Q: What does r²SCAN+U give for MnClF (space group Pmn2_1)?
A: The largest atomic magnetic moment is 4.26 Bohr magnetons, the magnetic polarization J is 0.00 T and the energy of the lowest non-ferromagnetic order relative to the ferromagnetic state is -17 meV per magnetic atom.

Task: estimate the r2SCAN meta-GGA result for Fe2Co4BeAs (space group P4/mmm).
Answer: largest atomic magnetic moment 3.02 Bohr magnetons, magnetic polarization J 1.48 T, absolute DOS spin polarization at EF 96 % and energy of the lowest non-ferromagnetic order relative to the ferromagnetic state 244 meV per magnetic atom

Q: What does HSE06 hybrid DFT give for CuNi(TeO3)2 (space group P2_1/m)?
A: The net magnetic moment μ is 0.00 μ_B/atom.

Task: estimate the r2SCAN meta-GGA result for Zr9Be8Si4Te3 (space group P-62m).
Answer: volumetric mass density 5.74 g/cm3, E_hull (compound itself excluded from the hull) -21 meV atom⁻¹ and atomization energy per atom 5.21 eV/atom

Q: What does r²SCAN+rVV10 give for the iron iodide FeI3 (space group P-31m)?
A: The formation energy is -0.28 eV/atom.

In the lab, FeVO4 (phase I, P-1) shows a band gap of 2.1 eV.
Q: What does HSE06 hybrid DFT give for FeVO4 (space group Cc)?
A: The computed energy gap is 3.16 eV.

Q: What does r2SCAN meta-GGA give for the titanium beryllium silicide TiBeSi2 (space group P4/nmm)?
A: The net magnetic moment μ is 0.00 μ_B/atom.

Q: What does r²SCAN+rVV10 give for plumboselite (Pb3O2(SeO3)) (space group Cmc2_1)?
A: The net magnetic moment μ is 0.00 μ_B/atom.

Task: estimate the r2SCAN meta-GGA result for GdRe4GeSi (space group P2/m).
Answer: mean atomic volume 16.4 Å3/atom

Task: estimate the r2SCAN meta-GGA result for the lanthanum hafnium nitride LaHf2N3 (space group P-3m1) (spin polarization neglected).
Answer: formation energy -1.84 eV/atom

In experiments on VB2 (P6/mmm), the Young's modulus is 510 GPa.
Q: What does r2SCAN meta-GGA give for the vanadium boride VB2 (space group R-3m)?
A: The G is 242 GPa and the Young modulus is 562 GPa.

Q: What does r²SCAN+rVV10 give for NaTi6H2Cl14 (space group P-3m1)?
A: The formation energy is -1.73 eV/atom.

Task: estimate the HSE06+D3 result for CdAsO2Cl (space group P1).
Answer: mean atomic volume 17.6 Å3/atom

Q: What does r2SCAN meta-GGA give for MnCrSe2Br (space group Pnma)?
A: The mean atomic volume is 22.6 Å3/atom.

Task: estimate the r2SCAN meta-GGA result for intermetallic Hf5Pd3 (space group P6_3/mcm).
Answer: mean atomic volume 19.3 Å3/atom

Q: What does r2SCAN meta-GGA give for the iron aluminum bromide FeAlBr6 (space group R3)?
A: The volumetric mass density is 4.05 g/cm3, the E_hull (compound itself excluded from the hull) is -1 meV atom⁻¹ and the atomization energy per atom is 3.00 eV/atom.

Q: What does r2SCAN meta-GGA give for the potassium mercury arsenide K2HgAs2 (space group Pbcn)?
A: The net magnetic moment μ is 0.00 μ_B/atom.

Q: What does r²SCAN+rVV10 give for the yttrium telluride Y2Te3 (space group C2/m)?
A: The formation energy is -1.62 eV/atom.

Q: What does r2SCAN meta-GGA give for intermetallic Sm2Au9In3 (space group P-4m2) (remark: 4f levels left out)?
A: The computed energy gap is 0.00 eV.

Q: What does r2SCAN meta-GGA give for intermetallic Sr3PtCd5 (space group C2)?
A: The formation energy is -0.46 eV/atom.

Task: estimate the r²SCAN+rVV10 result for CsSc2AsS2 (space group P-3m1).
Answer: formation energy -1.87 eV/atom

Q: What does r²SCAN0 give for the sodium calcium magnesium fluoride Na2CaMgF6 (space group R3)?
A: The mean atomic volume is 12.9 Å3/atom.

Q: What does r2SCAN meta-GGA give for Sr2NiRhO6 (space group P1)?
A: The net magnetic moment μ is 0.00 μ_B/atom.

Q: What does r2SCAN meta-GGA give for intermetallic MgCuSn (space group Pnma)?
A: The formation energy is -0.09 eV/atom.

Q: What does r2SCAN meta-GGA give for the iron nickel silicide Fe4Ni5Si3 (space group Imm2)?
A: The largest atomic magnetic moment is 2.96 Bohr magnetons, the magnetic polarization J is 1.08 T, the absolute DOS spin polarization at EF is 30 % and the energy of the lowest non-ferromagnetic order relative to the ferromagnetic state is 9 meV per magnetic atom.

Q: What does r2SCAN meta-GGA give for the rubidium sodium yttrium oxide Rb4NaYO4 (space group P2_12_12)?
A: The computed minimum direct band gap is 2.85 eV.

Task: estimate the HSE06 hybrid DFT result for RbV2HSe2 (space group P4/mmm).
Answer: computed minimum direct band gap 2.05 eV and volumetric mass density 4.66 g/cm3

Task: estimate the r2SCAN meta-GGA result for the lithium lutetium copper chloride Li2LuCuCl6 (space group P-31c).
Answer: net magnetic moment μ 0.00 μ_B/atom

Task: estimate the r2SCAN meta-GGA result for the calcium cobalt arsenide CaCo2As2 (space group I4/mmm).
Answer: formation energy -0.60 eV/atom

Q: What does HSE06 hybrid DFT give for GeSbI2 (space group P-3m1)?
A: The computed energy gap is 0.27 eV.

Q: What does an optimally tuned hybrid (PBE-based) give for the lithium scandium sulfide LiScS2 (space group I4_1/amd)?
A: The computed direct–fundamental bandgap difference (optimally tuned hybrid functional) is 0.00 eV, the tuned short-range exact-exchange mixing parameter is 30.1 % and the second central moment of the Wannier function used in the tuning procedure is 2.12 Å².

Task: estimate the DD-r²SCANH result for the potassium lithium magnesium chloride KLiMgCl4 (space group I-4).
Answer: computed energy gap 8.92 eV